- amorphous phase of In-Ga-Zn-O with 5:1:6 cation stoichiometry, In atom (bonded to 5 O; to 6 O without the defect; 2.45 Å from the defect) at an O vacancy (charge +2; the missing O was bonded to 2 In and 1 Zn; nearest metals Zn at 2.1 Å, In at 2.4 Å, In at 2.4 Å, Zn at 3.0 Å and In at 3.3 Å): HSE06 on r2SCAN geometries (remark: such values missed their lab check, which had only other elements; a learned potential made the glass; includes a lasting rearrangement of the glass) ¹¹⁵In nuclear quadrupole coupling constant (C_Q) 140 MHz
- bare GaAs(110), C atom (bonded to 2 O and C) of intact adsorbed acetic acid, coverage 0.74 per nm²: r2SCAN ΔSCF on r2SCAN+rVV10 geometries (remark: not checked against measurements) ΔBE_initial-state(C 1s) vs. C bonded to 2 O and C in AcOH(g) 1.76 eV